DFT results

Compound; Symmetry; Case; Functional; Remark; Transition level ε(0/1-) measured from the VBM [eV]; Transition level ε(0/1-) measured down from the CBM [eV]; Transition level ε(1-/2-) measured from the VBM [eV]; Transition level ε(1-/2-) measured down from the CBM [eV]
ScAl7N8; Cm; K on Al's site, an ordered alloy, on the 2a site with 4 N neighbours at a mean 1.91 Å; DD-RSH-CAM; a lower state may be missing; 2.17; 3.84; 2.76; 3.24